First-principles data

Task: estimate the r2SCAN result for Pb5SeS4 [I4/m, #87].
Answer: density 7.58 g/cm^3, E_hull (compound itself excluded from the hull) 5 meV per atom and E_coh per atom 3.51 eV/atom

Q: What does r²SCAN+rVV10 give for SnGeTeSe [Pmn21]?
A: The density is 6.05 g/cm^3 and the E_coh per atom is 3.41 eV/atom.

Q: What does r²SCAN+rVV10 give for SF7B [P213, #198] (without spin polarization)?
A: The density is 1.73 g/cm^3 and the E_coh per atom is 4.09 eV/atom.

Q: What does r2SCAN give for SnCa2O4 [Pbca, #61]?
A: The density is 4.61 g/cm^3, the E_hull (compound itself excluded from the hull) is 43 meV per atom and the E_coh per atom is 5.37 eV/atom.

Task: estimate the r2SCAN result for Cs4KSiBiAs2 [P21/m, #11].
Answer: density 4.21 g/cm^3, E_hull (compound itself excluded from the hull) 27 meV per atom and E_coh per atom 2.35 eV/atom

Q: What does HSE06 give for LiWRuRh [F-43m]?
A: The density is 12.31 g/cm^3.

Task: estimate the PBEsol result for ZnSc4Ge3O4 [P-4m2].
Answer: density 4.76 g/cm^3, E_hull (compound itself excluded from the hull) 111 meV per atom and electronic density of states at the Fermi level N(E_F) 0.24 per eV per atom

Task: estimate the r2SCAN result for TiNaS2 [P63/mmc, #194].
Answer: density 3.03 g/cm^3, E_hull (compound itself excluded from the hull) 17 meV per atom, E_coh per atom 4.50 eV/atom and electronic density of states at the Fermi level N(E_F) 0.27 per eV per atom

Q: What does r²SCAN+U give for TiAg2O3 [P63/mcm, #193]?
A: The density is 6.44 g/cm^3 and the E_hull (compound itself excluded from the hull) is 13 meV per atom.

Task: estimate the r2SCAN result for W7AlLiSi13N28 [R3, #146].
Answer: density 6.35 g/cm^3, E_hull (compound itself excluded from the hull) 29 meV per atom and E_coh per atom 6.21 eV/atom

Task: estimate the HSE06 result for Zn7HgTe8 [F-43m, #216].
Answer: density 5.86 g/cm^3 and E_hull (compound itself excluded from the hull) 8 meV per atom

Task: estimate the r²SCAN+rVV10 result for BaPb2F6 [P-3m1].
Answer: density 6.87 g/cm^3, E_hull (compound itself excluded from the hull) 14 meV per atom and E_coh per atom 4.62 eV/atom

Task: estimate the r2SCAN result for Al6Co5Fe5Si4 [P4/m, #83].
Answer: density 6.51 g/cm^3, E_hull (compound itself excluded from the hull) 4 meV per atom, E_coh per atom 4.77 eV/atom and electronic density of states at the Fermi level N(E_F) 0.16 per eV per atom

Q: What does vdW-DF-cx give for Re2SeS3 [P-1]?
A: The density is 8.06 g/cm^3 and the E_hull (compound itself excluded from the hull) is 14 meV per atom.

Q: What does r2SCAN give for Ra2PbTiO6 [Amm2]?
A: The density is 8.76 g/cm^3, the E_hull (compound itself excluded from the hull) is 12 meV per atom and the E_coh per atom is 5.32 eV/atom.

Task: estimate the r2SCAN result for SnAl2Ga3La3O14 [P321, #150].
Answer: density 5.62 g/cm^3, E_hull (compound itself excluded from the hull) 17 meV per atom and E_coh per atom 5.98 eV/atom

Task: estimate the r²SCAN+rVV10 result for In5F12 [Im-3, #204].
Answer: density 4.52 g/cm^3, E_hull (compound itself excluded from the hull) 101 meV per atom, E_coh per atom 3.98 eV/atom and electronic density of states at the Fermi level N(E_F) 0.12 per eV per atom

Q: What does r²SCAN+rVV10 give for OF2 [Imm2, #44]?
A: The density is 2.15 g/cm^3, the E_hull (compound itself excluded from the hull) is 88 meV per atom and the E_coh per atom is 1.56 eV/atom.

Q: What does r2SCAN give for Ga [R-3m, #166]?
A: The density is 6.26 g/cm^3, the E_coh per atom is 2.74 eV/atom and the electronic density of states at the Fermi level N(E_F) is 0.32 per eV per atom.
Experiment gives Ga (Cmce) a cohesive energy of 2.82 eV per atom (heat of atomization). Experiment gives Ga (orthorhombic, Cmce) a density of 5.904 g/cm³ (302.8 K, solid).

Q: What does r²SCAN+rVV10 give for Cd2AsBr [P2/m]?
A: The density is 5.52 g/cm^3 and the E_coh per atom is 2.27 eV/atom.

Task: estimate the r2SCAN result for GaMgDy [P-62m, #189].
Answer: density 6.38 g/cm^3, E_hull (compound itself excluded from the hull) -51 meV per atom and electronic density of states at the Fermi level N(E_F) 0.11 per eV per atom

Q: What does r²SCAN+U give for Mo2P4O15 [P21, #4]?
A: The density is 3.19 g/cm^3 and the E_hull (compound itself excluded from the hull) is -14 meV per atom.

Q: What does r2SCAN give for SnHfS3 [R-3, #148]?
A: The density is 5.09 g/cm^3, the E_hull (compound itself excluded from the hull) is 92 meV per atom and the E_coh per atom is 4.90 eV/atom.
As measured, SnHfS3 (orthorhombic, Pnma) has a density of 5.578 g/cm³ (calculated from X-ray cell).

Q: What does r²SCAN+D4 give for GaGeSe [P-3m1]?
A: The density is 5.07 g/cm^3 and the E_hull (compound itself excluded from the hull) is 15 meV per atom.

Task: estimate the r²SCAN+rVV10 result for CuBaPH [P4/nmm, #129].
Answer: density 5.12 g/cm^3, E_hull (compound itself excluded from the hull) 51 meV per atom, E_coh per atom 3.70 eV/atom and electronic density of states at the Fermi level N(E_F) 0.35 per eV per atom

Q: What does r²SCAN+U give for WAlO4 [Cmmm, #65]?
A: The density is 7.56 g/cm^3 and the E_hull (compound itself excluded from the hull) is 7 meV per atom.
In experiments on WAlO4 (C2/m), the density is 7.69 g/cm³ (single crystal).

Task: estimate the r2SCAN result for Be2Li3NaF8 [Ima2, #46].
Answer: density 2.62 g/cm^3, E_hull (compound itself excluded from the hull) 38 meV per atom and E_coh per atom 4.73 eV/atom

Task: estimate the r2SCAN result for Al2ZnSiN4 [Pmc21, #26].
Answer: density 4.09 g/cm^3, E_hull (compound itself excluded from the hull) 7 meV per atom and E_coh per atom 5.36 eV/atom

Task: estimate the r2SCAN result for ScVCrGa [F-43m].
Answer: density 5.47 g/cm^3, E_hull (compound itself excluded from the hull) 168 meV per atom, E_coh per atom 3.95 eV/atom and electronic density of states at the Fermi level N(E_F) 1.18 per eV per atom

Task: estimate the PBEsol result for Ni3As [I4/mmm].
Answer: density 9.38 g/cm^3, E_hull (compound itself excluded from the hull) 45 meV per atom and electronic density of states at the Fermi level N(E_F) 0.38 per eV per atom

Task: estimate the r²SCAN+U result for Ag3CuO6 [P1].
Answer: density 6.76 g/cm^3 and E_hull (compound itself excluded from the hull) 86 meV per atom

Q: What does r2SCAN give for WTi2C3 [P-3m1, #164]?
A: The density is 8.59 g/cm^3, the E_hull (compound itself excluded from the hull) is 74 meV per atom, the E_coh per atom is 7.37 eV/atom and the electronic density of states at the Fermi level N(E_F) is 0.27 per eV per atom.